Relaxed structures from a DFT study of W on Si's site at the Si core of the Lomer edge dislocation in SiC (F-43m)

They can include metastable forms and reference structures, such as a clean host or a free molecule. Learned potentials proposed many of the starting structures, and made any amorphous part.

The defect in the dipole's cell (C280Si279W, net moment 2 μB), relaxed in r2SCAN:
560
Lattice="15.3561 -15.482 -1.5404 15.3562 15.482 1.5401 0 0 12.3218" pbc="T T T"
Si 15.286 -13.821 0
C 13.895 -12.65 0
C 16.922 -12.723 0
Si 15.733 -9.392 0
Si 18.806 -9.434 -0.001
Si 12.729 -9.314 0
Si 9.726 -9.202 0
C 14.267 -8.259 0
C 17.299 -8.298 -0.001
C 20.408 -8.337 -0.007
C 8.187 -8.186 0
C 11.265 -8.2 0
Si 9.726 -5.152 0
Si 6.652 -5.149 0.001
Si 12.739 -5.07 -0.001
Si 15.741 -4.995 -0.003
Si 18.824 -4.95 -0.001
Si 21.969 -4.885 0
Si 25.121 -4.887 0
C 8.19 -4.162 0.002
C 11.201 -4.055 -0.001
C 5.182 -4.044 0.003
C 14.179 -3.917 -0.005
C 17.224 -3.865 -0.002
C 20.346 -3.795 -0.001
C 26.745 -3.796 0
C 23.546 -3.699 0
Si 7.035 -1.011 0.006
Si 9.352 -1.028 0.005
Si 4.149 -0.682 -0.005
Si 12.254 -0.71 -0.013
Si 1.107 -0.586 0
Si 15.282 -0.595 -0.001
Si 18.374 -0.521 0
Si 28.722 -0.518 0
Si 21.559 -0.367 0
Si 25.534 -0.367 0
C 15.043 -14.909 1.54
Si 14.055 -11.562 1.54
Si 17.085 -11.629 1.54
C 15.638 -10.482 1.54
C 18.71 -10.547 1.541
C 12.665 -10.368 1.54
Si 8.188 -7.174 1.541
Si 11.27 -7.18 1.54
Si 14.284 -7.192 1.54
Si 17.32 -7.19 1.54
Si 20.425 -7.199 1.54
Si 23.541 -7.215 1.54
C 6.643 -6.165 1.541
C 9.734 -6.166 1.541
C 12.777 -6.113 1.54
C 15.788 -6.082 1.54
C 18.863 -6.073 1.54
C 21.987 -6.041 1.54
Si 8.192 -3.158 1.542
Si 5.255 -2.998 1.543
Si 11.138 -3.016 1.539
Si 14.072 -2.843 1.535
Si 17.116 -2.767 1.539
Si 20.268 -2.672 1.54
Si 26.827 -2.671 1.54
Si 23.547 -2.542 1.54
C 6.78 -2.023 1.547
C 9.617 -2.04 1.542
C 3.915 -1.759 1.539
C 12.49 -1.789 1.53
C 15.493 -1.684 1.539
C 18.578 -1.618 1.54
C 28.519 -1.615 1.54
C 21.781 -1.484 1.54
C 25.313 -1.484 1.54
Si 6.078 1.435 1.532
Si 2.989 1.599 1.54
Si 13.413 1.576 1.542
Si 16.456 1.654 1.541
Si 19.456 1.756 1.54
Si 27.637 1.758 1.54
Si 22.259 2.086 1.54
Si 24.832 2.086 1.54
C 7.742 2.463 1.492
C 11.723 2.649 1.545
C 4.67 2.66 1.538
C 14.817 2.753 1.541
C 17.84 2.83 1.54
C 20.71 3.052 1.54
C 26.38 3.052 1.54
C 23.545 3.324 1.54
Si 9.765 5.945 1.545
Si 6.589 5.964 1.536
Si 12.919 6.041 1.54
Si 15.997 6.089 1.54
Si 19.002 6.169 1.54
Si 22.005 6.281 1.54
C 8.184 7.102 1.543
C 11.311 7.129 1.535
C 14.428 7.179 1.539
C 17.464 7.224 1.54
C 20.466 7.283 1.54
Si 19 10.42 1.541
Si 12.909 10.53 1.54
Si 15.998 10.493 1.54
C 14.512 11.619 1.54
C 17.563 11.577 1.54
Si 10.447 1.315 1.557
Si 15.286 -13.821 3.081
C 13.895 -12.65 3.081
C 16.922 -12.723 3.081
Si 15.733 -9.392 3.081
Si 18.805 -9.434 3.082
Si 12.73 -9.314 3.081
Si 9.726 -9.202 3.081
C 14.267 -8.258 3.081
C 17.299 -8.298 3.082
C 20.408 -8.337 3.088
C 8.188 -8.186 3.081
C 11.265 -8.2 3.081
Si 9.727 -5.152 3.081
Si 6.652 -5.149 3.081
Si 12.74 -5.07 3.081
Si 15.741 -4.994 3.081
Si 18.825 -4.95 3.081
Si 21.969 -4.885 3.081
Si 25.121 -4.887 3.081
C 8.191 -4.163 3.081
C 11.203 -4.054 3.081
C 5.182 -4.044 3.081
C 14.18 -3.916 3.081
C 17.226 -3.865 3.081
C 20.347 -3.795 3.081
C 26.745 -3.796 3.081
C 23.546 -3.699 3.081
Si 7.04 -0.994 3.081
Si 9.368 -1.026 3.081
Si 4.143 -0.681 3.081
Si 12.3 -0.74 3.081
Si 1.102 -0.586 3.081
Si 15.299 -0.599 3.081
Si 18.38 -0.522 3.081
Si 28.72 -0.518 3.081
Si 21.561 -0.367 3.081
Si 25.534 -0.367 3.081
C 10.654 0.274 3.081
C 5.827 0.372 3.081
C 2.759 0.51 3.081
C 13.648 0.488 3.081
C 16.704 0.566 3.081
C 19.781 0.67 3.081
C 27.315 0.671 3.081
C 22.73 1.068 3.081
C 24.363 1.069 3.081
W 8.166 3.461 3.08
Si 4.834 3.77 3.081
Si 11.542 3.762 3.081
Si 14.65 3.849 3.081
Si 17.68 3.919 3.081
Si 20.619 4.103 3.081
Si 26.471 4.103 3.081
Si 23.545 4.29 3.081
C 6.502 4.842 3.081
C 9.87 4.806 3.081
C 13.022 4.925 3.081
C 16.094 4.997 3.081
C 19.067 5.114 3.081
C 22.018 5.275 3.081
C 25.07 5.275 3.081
Si 11.3 8.274 3.081
Si 14.412 8.29 3.081
Si 17.45 8.293 3.081
Si 20.463 8.304 3.081
C 9.743 9.439 3.081
C 12.866 9.404 3.081
C 15.946 9.401 3.081
C 18.958 9.373 3.081
Si 14.627 12.72 3.08
Si 17.681 12.66 3.08
C 16.253 13.808 3.08
C 15.048 -14.908 4.621
Si 14.06 -11.562 4.621
Si 17.099 -11.629 4.62
C 18.731 -10.551 4.623
C 15.647 -10.484 4.622
C 12.669 -10.369 4.621
Si 8.188 -7.174 4.621
Si 11.27 -7.18 4.621
Si 14.284 -7.192 4.622
Si 17.321 -7.19 4.623
Si 20.425 -7.197 4.625
Si 23.542 -7.215 4.619
C 6.643 -6.165 4.621
C 9.734 -6.167 4.621
C 12.777 -6.114 4.622
C 15.788 -6.083 4.623
C 18.863 -6.071 4.624
C 21.988 -6.041 4.622
Si 8.192 -3.158 4.619
Si 5.255 -2.998 4.619
Si 11.138 -3.016 4.622
Si 14.072 -2.842 4.627
Si 17.115 -2.766 4.622
Si 20.268 -2.671 4.621
Si 26.827 -2.671 4.621
Si 23.547 -2.542 4.621
C 6.78 -2.023 4.614
C 9.617 -2.04 4.62
C 3.915 -1.759 4.623
C 12.49 -1.789 4.632
C 15.493 -1.683 4.623
C 18.578 -1.618 4.622
C 28.519 -1.615 4.621
C 21.781 -1.484 4.621
C 25.313 -1.484 4.621
Si 10.447 1.315 4.605
Si 6.079 1.435 4.63
Si 2.989 1.6 4.621
Si 13.413 1.576 4.619
Si 16.456 1.654 4.621
Si 19.456 1.756 4.621
Si 27.637 1.758 4.621
Si 22.259 2.086 4.621
Si 24.832 2.086 4.621
C 11.723 2.649 4.616
C 4.671 2.66 4.623
C 14.817 2.753 4.62
C 17.84 2.83 4.621
C 20.71 3.051 4.621
C 26.38 3.052 4.621
C 23.545 3.324 4.621
Si 9.765 5.945 4.616
Si 6.589 5.964 4.625
Si 12.919 6.041 4.621
Si 15.997 6.089 4.621
Si 19.002 6.169 4.621
Si 22.005 6.281 4.621
C 8.184 7.102 4.619
C 11.311 7.129 4.626
C 14.429 7.179 4.622
C 17.464 7.224 4.622
C 20.466 7.283 4.621
Si 19 10.421 4.621
Si 12.909 10.53 4.622
Si 15.998 10.494 4.621
C 14.512 11.619 4.621
C 17.563 11.577 4.621
C 7.743 2.463 4.669
C 9.762 4.753 6.141
Si 15.3 -13.821 6.161
C 13.906 -12.65 6.161
C 16.952 -12.723 6.161
Si 15.738 -9.393 6.162
Si 18.813 -9.437 6.163
Si 12.731 -9.314 6.161
Si 9.726 -9.202 6.161
C 14.27 -8.26 6.162
C 17.305 -8.301 6.163
C 20.417 -8.344 6.167
C 8.187 -8.187 6.161
C 11.266 -8.201 6.161
Si 9.726 -5.152 6.161
Si 6.651 -5.149 6.16
Si 12.739 -5.07 6.163
Si 15.741 -4.994 6.164
Si 18.823 -4.948 6.163
Si 21.969 -4.885 6.161
Si 25.12 -4.887 6.161
C 8.189 -4.162 6.159
C 11.201 -4.055 6.163
C 5.182 -4.044 6.159
C 14.179 -3.917 6.167
C 17.224 -3.863 6.163
C 20.346 -3.795 6.162
C 26.745 -3.796 6.162
C 23.546 -3.698 6.161
Si 7.035 -1.011 6.155
Si 9.352 -1.028 6.157
Si 4.149 -0.682 6.167
Si 12.254 -0.71 6.174
Si 1.107 -0.585 6.162
Si 15.281 -0.595 6.162
Si 18.374 -0.521 6.162
Si 28.722 -0.518 6.161
Si 21.559 -0.367 6.161
Si 25.534 -0.366 6.161
C 10.564 0.336 6.183
C 5.841 0.365 6.168
C 2.769 0.511 6.162
C 13.618 0.499 6.163
C 16.69 0.569 6.162
C 19.775 0.671 6.162
C 27.317 0.672 6.161
C 22.728 1.069 6.161
C 24.362 1.069 6.161
Si 8.098 3.602 6.181
Si 4.862 3.768 6.162
Si 11.486 3.75 6.157
Si 14.626 3.847 6.16
Si 17.67 3.919 6.161
Si 20.614 4.103 6.161
Si 26.473 4.103 6.161
Si 23.544 4.29 6.161
C 6.549 4.81 6.177
C 12.98 4.919 6.16
C 16.078 4.995 6.161
C 19.061 5.113 6.161
C 22.016 5.274 6.161
C 25.071 5.275 6.161
Si 11.299 8.274 6.163
Si 14.41 8.29 6.162
Si 17.449 8.292 6.162
Si 20.463 8.304 6.161
C 9.743 9.439 6.162
C 12.865 9.404 6.163
C 15.945 9.401 6.162
C 18.958 9.373 6.161
Si 14.627 12.72 6.162
Si 17.681 12.66 6.162
C 16.253 13.808 6.162
C 15.055 -14.907 7.701
Si 14.065 -11.562 7.701
Si 17.11 -11.63 7.701
C 18.747 -10.558 7.701
C 15.655 -10.486 7.701
C 12.671 -10.37 7.701
Si 8.187 -7.175 7.701
Si 11.269 -7.18 7.701
Si 14.285 -7.193 7.702
Si 17.322 -7.191 7.702
Si 20.425 -7.197 7.702
Si 23.542 -7.216 7.701
C 6.642 -6.164 7.701
C 9.732 -6.167 7.701
C 12.776 -6.115 7.702
C 15.789 -6.085 7.702
C 18.864 -6.071 7.702
C 21.988 -6.041 7.701
Si 8.189 -3.16 7.699
Si 5.252 -3.003 7.7
Si 11.131 -3.014 7.702
Si 14.06 -2.835 7.706
Si 17.108 -2.763 7.702
Si 20.265 -2.671 7.702
Si 26.827 -2.671 7.701
Si 23.546 -2.542 7.701
C 6.775 -2.03 7.696
C 9.611 -2.038 7.699
C 3.917 -1.76 7.704
C 12.471 -1.776 7.711
C 15.481 -1.678 7.703
C 18.572 -1.616 7.702
C 28.52 -1.615 7.702
C 21.779 -1.483 7.702
C 25.313 -1.483 7.701
Si 6.202 1.432 7.699
Si 10.17 1.426 7.696
Si 3.026 1.596 7.7
Si 13.35 1.588 7.7
Si 16.433 1.657 7.701
Si 19.447 1.757 7.701
Si 27.642 1.758 7.701
Si 22.256 2.086 7.701
Si 24.832 2.086 7.701
C 8.169 2.403 7.695
C 4.755 2.658 7.701
C 11.611 2.651 7.699
C 14.776 2.754 7.701
C 17.825 2.83 7.701
C 20.705 3.051 7.701
C 26.383 3.051 7.701
C 23.544 3.324 7.701
Si 9.745 5.929 7.696
Si 6.598 5.957 7.708
Si 12.907 6.036 7.701
Si 15.99 6.087 7.702
Si 18.999 6.168 7.702
Si 22.004 6.28 7.701
C 8.181 7.101 7.7
C 11.295 7.115 7.698
C 14.42 7.175 7.701
C 17.459 7.222 7.702
C 20.464 7.282 7.701
Si 18.999 10.42 7.7
Si 12.908 10.529 7.703
Si 15.997 10.493 7.702
C 14.511 11.619 7.703
C 17.562 11.577 7.702
Si 15.3 -13.821 9.242
C 13.906 -12.651 9.242
C 16.952 -12.723 9.242
Si 15.738 -9.393 9.241
Si 18.814 -9.437 9.239
Si 12.731 -9.315 9.241
Si 9.726 -9.202 9.241
C 14.27 -8.26 9.241
C 17.305 -8.301 9.24
C 20.417 -8.344 9.236
C 8.187 -8.187 9.241
C 11.266 -8.201 9.241
Si 9.725 -5.152 9.241
Si 6.651 -5.149 9.241
Si 12.737 -5.07 9.241
Si 15.739 -4.994 9.241
Si 18.822 -4.948 9.241
Si 21.969 -4.885 9.241
Si 25.12 -4.887 9.242
C 8.189 -4.161 9.242
C 11.199 -4.055 9.241
C 5.181 -4.045 9.241
C 14.177 -3.917 9.241
C 17.222 -3.863 9.241
C 20.345 -3.795 9.241
C 26.745 -3.797 9.241
C 23.545 -3.698 9.241
Si 7.037 -1.026 9.242
Si 9.341 -1.032 9.242
Si 4.163 -0.678 9.242
Si 12.217 -0.687 9.242
Si 1.113 -0.585 9.242
Si 15.266 -0.59 9.242
Si 18.367 -0.52 9.242
Si 28.724 -0.518 9.241
Si 21.557 -0.367 9.242
Si 25.534 -0.366 9.242
C 5.88 0.379 9.242
C 10.493 0.375 9.242
C 2.783 0.514 9.242
C 13.592 0.508 9.242
C 16.677 0.572 9.242
C 19.769 0.672 9.242
C 27.32 0.672 9.241
C 22.727 1.069 9.242
C 24.362 1.069 9.242
Si 8.179 3.572 9.242
Si 4.891 3.764 9.242
Si 11.475 3.757 9.242
Si 14.617 3.848 9.242
Si 17.665 3.919 9.242
Si 20.612 4.103 9.242
Si 26.474 4.103 9.241
Si 23.543 4.29 9.242
C 6.583 4.783 9.242
C 9.776 4.769 9.242
C 12.976 4.917 9.242
C 16.073 4.994 9.242
C 19.058 5.112 9.242
C 22.015 5.274 9.242
C 25.071 5.274 9.241
Si 11.291 8.266 9.242
Si 14.407 8.287 9.242
Si 17.448 8.292 9.241
Si 20.462 8.304 9.241
C 9.741 9.437 9.242
C 12.86 9.399 9.242
C 15.942 9.399 9.241
C 18.957 9.373 9.241
Si 14.628 12.721 9.242
Si 17.682 12.66 9.243
C 16.256 13.809 9.242
C 15.048 -14.909 10.781
Si 14.06 -11.562 10.782
Si 17.099 -11.629 10.782
C 18.731 -10.551 10.78
C 15.647 -10.484 10.781
C 12.668 -10.369 10.782
Si 8.187 -7.174 10.782
Si 11.269 -7.18 10.781
Si 14.284 -7.193 10.781
Si 17.321 -7.191 10.78
Si 20.424 -7.197 10.777
Si 23.542 -7.216 10.783
C 6.643 -6.164 10.782
C 9.732 -6.166 10.782
C 12.776 -6.115 10.781
C 15.789 -6.085 10.78
C 18.863 -6.072 10.778
C 21.988 -6.041 10.781
Si 8.189 -3.16 10.784
Si 5.252 -3.003 10.784
Si 11.131 -3.014 10.781
Si 14.061 -2.835 10.777
Si 17.109 -2.764 10.781
Si 20.265 -2.671 10.781
Si 26.827 -2.671 10.781
Si 23.546 -2.542 10.782
C 6.774 -2.03 10.787
C 9.611 -2.039 10.784
C 3.917 -1.76 10.779
C 12.471 -1.777 10.773
C 15.482 -1.679 10.78
C 18.572 -1.616 10.781
C 28.52 -1.615 10.781
C 21.778 -1.483 10.781
C 25.313 -1.484 10.782
Si 6.202 1.432 10.784
Si 10.17 1.426 10.788
Si 3.026 1.596 10.783
Si 13.35 1.588 10.783
Si 16.433 1.657 10.782
Si 19.447 1.757 10.782
Si 27.642 1.758 10.782
Si 22.256 2.086 10.782
Si 24.832 2.086 10.782
C 8.169 2.403 10.788
C 4.755 2.658 10.782
C 11.611 2.651 10.785
C 14.776 2.754 10.782
C 17.825 2.83 10.782
C 20.705 3.051 10.782
C 26.383 3.051 10.782
C 23.544 3.324 10.782
Si 9.745 5.929 10.787
Si 6.598 5.957 10.775
Si 12.907 6.035 10.782
Si 15.99 6.087 10.782
Si 18.999 6.168 10.782
Si 22.004 6.28 10.782
C 8.181 7.101 10.783
C 11.295 7.115 10.785
C 14.42 7.175 10.782
C 17.459 7.223 10.782
C 20.464 7.283 10.782
Si 18.999 10.42 10.782
Si 12.908 10.529 10.781
Si 15.997 10.493 10.781
C 14.511 11.618 10.781
C 17.561 11.575 10.781
C 10.564 0.336 12.301
C 5.841 0.365 12.315
C 2.769 0.511 12.322
C 13.619 0.499 12.32
C 16.69 0.569 12.321
C 19.775 0.671 12.322
C 27.317 0.671 12.322
C 22.728 1.069 12.322
C 24.362 1.069 12.322
Si 8.098 3.602 12.302
Si 4.862 3.768 12.321
Si 11.486 3.75 12.326
Si 14.626 3.847 12.323
Si 17.67 3.919 12.322
Si 20.614 4.103 12.322
Si 26.473 4.103 12.322
Si 23.544 4.29 12.322
C 6.549 4.81 12.306
C 9.762 4.753 12.342
C 12.98 4.919 12.323
C 16.078 4.995 12.322
C 19.061 5.113 12.322
C 22.016 5.275 12.322
C 25.071 5.275 12.322
Si 11.299 8.274 12.321
Si 14.41 8.289 12.321
Si 17.449 8.293 12.322
Si 20.463 8.305 12.322
C 9.743 9.438 12.322
C 12.865 9.404 12.32
C 15.945 9.401 12.321
C 18.958 9.373 12.322
Si 14.628 12.72 12.321
Si 17.682 12.659 12.32
C 16.256 13.809 12.321
